Task: estimate the BEEF-vdW result for Sc2BN3 (C2/m).
Answer: near-Fermi-level density of states (DOS, window half-width ≈ 0.4 eV) 0.146 states/eV per atom